Calculated properties

electron ionization of gaseous LaO(OH) with neutral loss of LaO to leave OH⁺ and 2 free electrons / B2GP-PLYP-D3(BJ)//ωB97X-D3(BJ) (remark: not checked against measurements) / thermodynamic threshold energy at 0 K 17.60 eV
bare Ru(0001), (1-ethyl-1,4-cyclohexadiene)(ethylbenzene)ruthenium adsorbed on a full inhibitor layer of butanal (bound by butanal → C4H7O* + ½ H2; 3.8 per nm²), 1.57 nm² cell / transition-state theory on rev-vdW-DF2//r2SCAN+rVV10 (remark: not checked against measurements; with estimated vibrations) / Arrhenius activation energy for molecular desorption (250 °C) 0.67 eV / log10 of the rate coefficient for molecular desorption in s⁻¹ at 150 °C 11.1 / log10 of the rate coefficient for molecular desorption in s⁻¹ at 250 °C 12.7
α-cristobalite SiO$_2$(101) with 4.9 Q³ silanols/nm², adsorbed product of the step O-SiMe2(NMe2)* → O-SiHMe2* + MeN=CH2 (earlier: SiMe2(NMe2)2 binds at O-H and loses NMe2 as HNMe2), coverage 0.61 per nm² / r2SCAN on r2SCAN+rVV10 geometries (remark: the product may have lower forms) / ΔE$_{vac}$ (adsorbate-covered minus adsorbate-free surface) -0.39 eV
gaseous Zr(NMe2), name: (dimethylamido)zirconium / ωB97X-D3(BJ) (remark: a ground state's spin is unsure) / distance between the zirconium and nitrogen atoms 1.975 angstrom
gas-phase dissociative ionization e⁻ + AlCl3(NHMe2) → AlCl2(NHMe2) + Cl⁺ + 2 e⁻ / CCSD(T)//ωB97X-D3(BJ) (remark: not checked against measurements) / thermodynamic threshold energy at 0 K 18.30 eV
gaseous GaH2(OtBu)⁺, doublet, cation of: (tert-butoxo)dihydridogallium / ωB97X-D3(BJ) / stockholder (Hirshfeld) charge on Ga 0.63 e / Hirshfeld atomic charge of each terminal H bound to the Ga centre -0.05 e / Hirshfeld charge q(OtBu) 0.48 e / Ga Hirshfeld spin population 0.01 / Hirshfeld spin population ρ$_{spin}$ of each single-atom H substituent on the central Ga 0.01 / Hirshfeld ρ$_{spin}$(OtBu) 0.96
non-crystalline Si$_3$N$_4$ with 4.3 surface NH$_2$ and 4.3 surface NH per square nanometer, reaction [CHO2]* + HfCl4 → Cl* + [CHO2]HfCl3 at a full inhibitor layer of HCOOH (bound by HCOOH + NH2* → CHO2* + NH3; 4.3 per nm²), less one molecule per cell,, 1.16 nm² cell, gas at 10 Pa / transition-state theory on rev-vdW-DF2//r2SCAN+rVV10 (remark: not checked against measurements; an unconfirmed saddle; its edge-sharing tetrahedra may be unusually reactive; one patch of a glass that a learned potential made; the slab has a lower form; with estimated vibrations) / log10 of the site-normalised net rate (s⁻¹) at 150 °C, parallel reactions not considered -1.8 / log10 of the site-normalised net rate (s⁻¹) at 250 °C, parallel reactions not considered 0.0 / log10 of the site-normalised net rate (s⁻¹) at 350 °C, parallel reactions not considered -0.1
a-InGaZnO (In:Ga:Zn = 3:1:2), O atom (neighbours Ga at 1.82 Å (which has 4 O), Zn at 1.93 Å (4 O), Zn at 1.97 Å (4 O); 3.84 Å from the defect) at an O vacancy holding one H (charge -1; as H on metal; the missing O was bonded to 2 In and 1 Ga; nearest metals Ga at 1.8 Å, In at 2.2 Å, In at 2.4 Å, Ga at 3.4 Å and Zn at 3.5 Å) / r2SCAN ΔSCF (remark: not checked against measurements; a learned potential made the glass; it may ionize in a larger cell; metals trap two of the electrons, and in HSE06 such forms are almost never as stable as charge +1; without the cell's charged background, about 0.2 eV higher per unit of positive charge) / O 1s core-level binding energy shift relative to the O average in the defect-free film -0.26 eV
m-hafnium dioxide, F–S defect pair (F$_\text{O}$–S$_\text{O}$), charge +1, on the O site with 3 Hf at 2.04 to 2.14 Å / DFT-r2SCAN (remark: such values missed their lab check) / initial-state ΔBE(O 1s) vs. defect-free crystal (single atom at r = 2.4 Å from defect center) 0.30 eV / initial-state ΔBE(O 1s) vs. defect-free crystal (single atom at r = 2.6 Å from defect center) 0.19 eV / initial-state ΔBE(O 1s) vs. defect-free crystal (single atom at r = 2.8 Å from defect center) 0.14 eV / initial-state ΔBE(O 1s) vs. defect-free crystal (single atom at r = 2.9 Å from defect center) 0.51 eV / initial-state ΔBE(O 1s) vs. defect-free crystal (single atom at r = 3.3 Å from defect center) 0.27 eV / initial-state ΔBE(O 1s) vs. defect-free crystal (single atom at r = 3.5 Å from defect center) 0.35 eV
Hf(CH3NCH2)(N(CH3)2) adsorbed on Si-terminated HfSi(210) (axes b < c < a) / optB88-vdW//rev-vdW-DF2 (remark: the same calculation in rev-vdW-DF2 missed its lab check) / E$_{form}$ using solid Hf and CH$_4$, NH$_3$ and H$_2$ gases as references 1.43 eV
α-AlF$_3$(01$\bar{1}$2) plus one AlF$_3$ unit, ligand transfer F* + AlCl2(CH3) → Cl* + AlFCl(CH3), which hands Cl to the added Al atom (originally bonded to 5 F), 1.92 nm² cell / ωB97M-V//r2SCAN+rVV10 (remark: not checked against measurements) / reactant adsorption energy before reaction (negative means binding) -2.73 eV / reaction energy from the separated reactants to the separated products 0.27 eV / energy of the adsorbed products relative to the separated reactants, before desorption -1.55 eV / energy of the desorbed gaseous product relative to its adsorbed state 1.82 eV / reaction energy from the separated reactants to the separated products, in the surface's lowest form found 0.05 eV
indium gallium zinc oxide (R3m), substitutional Rh impurity at the Zn site (Rh$_\text{Zn}$) / DFT-r2SCAN (remark: the spin is unsure) / μ_Rh in the PAW sphere at defect charge state q = 0 0.78 μ_B
surface reaction Al(CH$_3$)$_2$Cl$_2$(ads) + ScCl$_2$(ads) → Al(CH$_3$)Cl$_2$(ads) + Sc(CH$_3$)Cl$_2$(ads) on Al/Sc-terminated Al$_3$Sc(111) / rev-vdW-DF2 (remark: the saddle is only one stage's, and another may be higher; DFT didn't follow the whole path) / aluminum-carbon distance in the activated complex (bond being broken) 3.61 angstrom / C–Sc distance in the transition state, forming bond 2.20 angstrom / TS imaginary mode frequency with a frozen slab (absolute value) 76 cm-1 / Bader charge on the adsorbate in the transition state (net) -0.48 e / zero-point energy contribution to the forward activation barrier -0.04 eV
bcc niobium metal / optB88-vdW (remark: has imaginary modes) / (V − V$_{rev}$-vdW-DF2)/V$_{rev}$-vdW-DF2 for the relaxed structures 1.1 %
copper dialuminide (I4/mcm), interstitial B diffusion, in the fastest direction, along [001] / RPBE + harmonic transition-state theory on rescaled r2SCAN geometries and vibrations (remark: not checked against measurements) / common logarithm of the diffusion constant in m² s⁻¹ at 100 °C -10.4 / common logarithm of the diffusion constant in m² s⁻¹ at 400 °C -8.8 / common logarithm of the diffusion constant in m² s⁻¹ at 800 °C -8.1 / diffusion activation energy Q (from the slope of the Arrhenius plot at 400 °C) 0.27 eV / common logarithm of the diffusion frequency factor D₀ in m²/s at 400 °C -6.8
the gas-phase dissociative electron attachment e⁻ + AlMe3(NH3) → AlMe2(NH3)⁻ + CH3 / CCSD(T)//ωB97X-D3(BJ) (remark: not checked against measurements) / thermodynamic threshold energy at 0 K 3.27 eV
α-PbO2-type TiO2 with 1 Ba for Ti and 1 O vacancy in 12 formula units, lowest arrangement found, stress-free, space group P1 / HSE06 on r2SCAN+rVV10 geometries (remark: not checked against measurements; the α-PbO2-type cell is probably only metastable; the α-PbO2-type cell is partly reconstructed; the α-PbO2-type cell's phonons weren't tested) / calculated E$_{gap}$ 4.20 eV
amorphous WO3 with 4.1 OH per nm² (a model of tungsten's native oxide), bis(cyclopentadienyl)ruthenium adsorbed, 1.46 nm² cell, gas at 10 Pa / transition-state theory on optB88-vdW//r2SCAN+rVV10 (remark: not checked against measurements; one patch of a glass that a learned potential made) / log10 of the equilibrium fractional coverage by the intact molecule at 250 °C, ignoring reactions -3.1
gaseous BrF5, name: bromine pentafluoride / CCSD(T)//ωB97X-D3(BJ) (remark: not checked against measurements) / VIE 13.60 eV / adiabatic ionization energy 13.04 eV / EA_vert 1.24 eV / adiabatic electron affinity 3.48 eV / vertical electron detachment energy of the anion 5.29 eV
reaction Al(CH3)3* → Al(CH3)2* + CH3* on Al/Ni-terminated NiAl(110) precovered with 0.6 iPr-amd per nm², 1.64 nm² cell, iPr-amd: N,N'-diisopropylacetamidinate / harmonic transition-state theory on optB88-vdW//rev-vdW-DF2 (remark: the same calculation in rev-vdW-DF2 missed its lab check on clean surfaces' barriers; may be too fast, as any rise to the separated fragments isn't counted) / decadic logarithm of the forward rate coefficient in s⁻¹ at 200 °C 10.7 / decadic logarithm of the forward rate coefficient in s⁻¹ at 300 °C 11.1 / decadic logarithm of the forward rate coefficient in s⁻¹ at 400 °C 11.3 / log10(s$_r$) at 300 °C, with s$_r$ the reactive sticking coefficient without blocking by the layer 0.0
the gas-phase reaction MoOF4 + Si(OH)(NH2)3 → MoO(OSi(NH2)3)F3 + HF, second reactant: a molecular model of a silanol on nitride; surface modeled: silicon nitride / ωB97M-V//ωB97X-D3(BJ) / Eckart tunnelling factor κ at 100 °C for the highest TS 1 / Eckart tunnelling factor κ at 200 °C for the highest TS 1 / Eckart tunnelling factor κ at 300 °C for the highest TS 1 / Eckart tunnelling factor κ at 400 °C for the highest TS 1
a-InGaZnO (In:Ga:Zn = 2:2:1), O atom (bonded to 2 In and 1 Ga; 3.22 Å from the defect) at interstitial H (charge -1; as a hydroxyl; nearest metals Ga at 2.3 Å, In at 2.7 Å, Ga at 2.9 Å, In at 2.9 Å and Ga at 2.9 Å) / HSE06 on r2SCAN geometries (remark: such values missed their lab check; a learned potential made the glass; metals trap two of the electrons, and in HSE06 such forms are almost never as stable as charge +1) / ¹⁷O quadrupole coupling C_Q (eQV_zz/h) -2.86 MHz
CHCCH* → CHC* + CH* on W(110) / RPBE//rev-vdW-DF2 / activation barrier relative to the adsorbed reactant 0.36 eV
CHC adsorbed on Co/Si-terminated CoSi$_2$(110), 1.21 nm² cell / rev-vdW-DF2 (remark: not checked against measurements; lies above a mixture of thinner and denser layers in rev-vdW-DF2) / average formation energy per adsorbed species at 7.4 per square nanometre, relative to CH$_4$ and H$_2$ in the gas phase 3.56 eV / average formation energy per adsorbed species at 8.2 per square nanometre, relative to CH$_4$ and H$_2$ in the gas phase 3.67 eV
Aurivillius-phase SBT (Cmc2$_1$), substitutional K impurity at the Bi site (K$_\text{Bi}$) / DFT-r2SCAN (remark: the spin is unsure; this charge state isn't settled) / μ_K in the PAW sphere at defect charge state q = +3 0.00 μ_B / μ_K in the PAW sphere at defect charge state q = +2 0.00 μ_B / μ_K in the PAW sphere at defect charge state q = +1 0.00 μ_B
the gas-phase ligand exchange AlCl3 + BH3 → AlHCl2 + BH2Cl / ωB97X-D3(BJ) / Al–H internuclear separation for the new bond in the first-listed product 1.56 angstrom / Mayer bond order of the first product's new aluminum–hydrogen bond 0.96 / q_Al (Hirshfeld, product 1) 0.54 e
ligand-exchange intermediate for TiBr$_4$(g) + AlH$_3$(g) → TiHBr$_3$(g) + AlH$_2$Br(g), singlet, with both the old and the new bonds / ωB97X-D3(BJ) / titanium–bromine distance for the bond that the reaction cleaves 2.51 angstrom / MBO of the Ti–Br bond that breaks in the reaction 0.74 / aluminum–hydrogen distance for the bond that the reaction cleaves 1.67 angstrom / MBO of the Al–H bond that breaks in the reaction 0.46 / Ti-H bond distance (bond that forms during the reaction) 1.84 angstrom / Mayer bond order of the Ti–H bond formed in the reaction 0.47
unsupported 8-cation-layer (011) slab cleaved from ferroelectric o-Hf$_{0.5}$Zr$_{0.5}$O$_2$ (Pca21), polar axis c, Hf and Zr in alternate planes, with 1 NH3 taken up on each face per 37 Å² cell / one-shot HSE06 on r2SCAN+rVV10 orbitals and geometries (remark: not checked against measurements; includes the effect of the field from its faces' net charge; it may have no barrier to the lower form; rough, as the bare film leaves this phase; only metastable) / E$_{ads}$ per NH$_3$ on the clean slab (negative if exothermic) -0.257 eV
rearranged model of F-containing a-Al$_2$O$_3$ with HF adsorbed at an areal density of 7.2 nm⁻², 1.11 nm² cell / rev-vdW-DF2//r2SCAN+rVV10 (remark: a rebuilt layer, which a real surface needn't reach; one patch of a glass that a learned potential made) / surface-modification-induced change in vacuum level relative to the electrostatic potential at the slab center -0.21 eV
an N dangling bond (backed by two Si) near the interface of Si3N4 on Si(001), 1.6 Å into the amorphous Si3N4 from interface 2, total charge 0, reaction: N• + H2 → N-H + H / HISS (remark: one path at one site in one model; the bonds that change differ from those named; the released atom ends up bonded, not free; a carrier stays in the bands, so the reacting atoms have another charge; not checked against measurements) / ΔE‡ (forward) 0.37 eV / backward barrier 0.68 eV / energy difference between final and initial states, E$_f$ − E$_i$ -0.31 eV
gas-phase dissociative ionization e⁻ + tBu-amd → (CH3)3CNCNC(CH3)3⁺ + CH3 + 2 e⁻, parent molecule: the neutral radical of the N,N'-di-tert-butylacetamidinato ligand / PBE0-D3(BJ)//ωB97X-D3(BJ) (remark: not checked against measurements) / thermodynamic threshold energy at 0 K 8.73 eV
amorphous ternary oxide containing indium and zinc in a mole ratio of 1 to 3, O atom (bonded to 2 In and 2 Zn; 2.89 Å from the defect) at an O vacancy (charge 0; the missing O was bonded to 2 In and 2 Zn; nearest metals Zn at 1.6 Å, Zn at 1.8 Å, In at 1.9 Å, In at 2.8 Å and Zn at 2.9 Å) / LAK on r2SCAN geometries (remark: such values missed their lab check; a learned potential made the glass) / ¹⁷O quadrupole coupling C_Q (eQV_zz/h) -2.80 MHz